Calculated properties

With HSE06 hybrid DFT, we obtain for Mg substituting for Ca in CaPtF6 [R-3] (1 in 4) a calculated largest energy gap near the Fermi level of 4.337 eV and a calculated HOMO-LUMO gap of 4.337 eV.

Calculations on the (1 1 0) GaNi2Sc3 surface [#123] (6.7 Å thick) with DFT (PBEsol) yield a workfunction of 3.73 eV.

With r2SCAN meta-GGA, we obtain for the point defect Ca_Sr (site 2 of 2) in Al2O9Sr3Ta [#164] (1 of 9 replaced) a lattice constant a of 5.444 angstrom, a unit-cell edge length c of 6.712 angstrom, a mean distance between the dopant and its 12 nearest neighbours of 2.717 angstrom and an atomic volume change ΔΩ/Ω0 of -0.523 %.

With DFT-LDA, we obtain for the (0 1 0) AsGa3NSb surface [#44] (9.8 Å thick) a DOS within ~0.2 eV of EF of 0.193 states/eV per atom.

Calculations on NbRu3 [#194] with DFT (PBEsol) yield a DOS within ~0.2 eV of EF of 1.331 states/eV per atom.

With DFT-LDA, we obtain for the point defect Cl_S (site 1 of 4) in Hf3S8Te2Zr2 [#164] (1 of 32 replaced) a DOS within ~0.4 eV of EF of 0.254 states/eV per atom.

Calculations on the point defect Ga_Zn in Ni4UZn [#216] (1 of 4 replaced) with PET-OMat-S (machine-learned potential) yield a substitution energy E_sub of -0.16 eV.

With vdW-DF2, we obtain for the point defect Al_Pt in MoNi2Pt [#62] (1 of 8 replaced) a DOS within ~0.4 eV of EF of 0.822 states/eV per atom.

Calculations on the point defect Sb_Si (site 2 of 2) in Ge3Si3Ti10 [#38] (1 of 6 replaced) with SCAN+rVV10 yield a DOS within ~0.4 eV of EF of 0.691 states/eV per atom.

With DFT (PBEsol), we obtain for the neutral point defect V_Ni in Ge2LaNi2Zr [#164] (cell size N_atoms = 24) a DOS within ~0.4 eV of EF of 0.605 states/eV per atom.

Calculations on La3GaO [P4/mmm] with MACE-MPA-0 (machine-learned potential) (remark: doubtful: it relaxed to a cell whose proportions differ from the given one's by over 8%) yield a single-crystal elastic constant C44 of 28.67 GPa, a Hill-averaged Poisson ratio of 0.336, a polycrystalline longitudinal elastic wave velocity vl of 3.587 km s⁻¹, a speed of sound (shear waves, polycrystal) of 1.782 km s⁻¹ and an elastic-constant Debye temperature TD of 205.5 K.

Calculations on the point defect Ta_Yb in Hg2Yb [#191] (1 of 12 replaced) with vdW-DF2 (remark: doubtful) yield a DOS within ~0.4 eV of EF of 0.607 states/eV per atom.

Calculations on a neutral Si vacancy (4-fold site) in a sheet of Si2Te3 (30-atom cell, Si-rich) with r2SCAN meta-GGA yield a ΔEf of 0.30 eV.

Calculations on the neutral point defect V_Te (site 4 of 6) in CsSiTe3 [#9] (cell size N_atoms = 40) with r2SCAN meta-GGA yield an average nearest-neighbor outward relaxation at the defect site of -0.348 angstrom and a largest displacement magnitude among host-lattice atoms of 0.508 angstrom.

With DFT (PBEsol), we obtain for the neutral point defect V_Sc in AlInN4Sc2 [#123] (cell size N_atoms = 32) (remark: doubtful: the moment doesn't fit the electron count, so bands are partly filled on this k-mesh) a total magnetization of the cell of 0.668 μB and a maximum atom-resolved spin moment of 0.214 μB.

Calculations on the point defect Sb_Bi in BiPd5Zn [#123] (1 of 4 replaced) with r2SCAN meta-GGA yield a substitution energy E_sub of -0.67 eV.

With DFT-LDA, we obtain for the neutral point defect V_Ag in AgAs2AuBa2 [#187] (24-atom supercell, elemental reference states) (remark: doubtful: it includes the strain energy of another functional's geometry) a ΔEf of 0.81 eV.

Calculations on the point defect Si_Bi in BiCl6Li2Rb [#148] (1 of 4 replaced) with HSE06 hybrid DFT yield a substitution energy E_sub of 1.49 eV.

With HSEsol, we obtain for the (0 1 0) Mg3SeTe2 surface [#9] (13.3 Å thick) a VBM depth below vacuum of 6.34 eV.

With HSE06 hybrid DFT, we obtain for KIrSe2 [R-3m] a me* of 0.33 m₀.

Calculations on substitutional vanadium on the tellurium site in a sheet of Se6TeTi2 (1 of 5 replaced) with r2SCAN+D3(BJ) (remark: doubtful: it includes the strain energy of another functional's geometry) yield a substitution energy E_sub of -2.24 eV.

Calculations on the point defect Li_Pd in Mg4Pd3 [#148] (1 of 12 replaced) with r2SCAN meta-GGA yield a lattice constant a of 12.01 angstrom, a unit-cell edge length c of 5.561 angstrom, a mean distance between the dopant and its 14 nearest neighbours of 2.992 angstrom and an atomic volume change ΔΩ/Ω0 of 1.140 %.

Calculations on the (0 1 0) Al4CoCu2 surface [#8] (6.9 Å thick) with DFT (PBEsol) yield a workfunction of 4.26 eV.

Calculations on Pt3Si2Sr [#194] with DFT (PBEsol) yield a lowest ω_opt(Γ) (< 0 if imaginary) of 33.98 cm-1.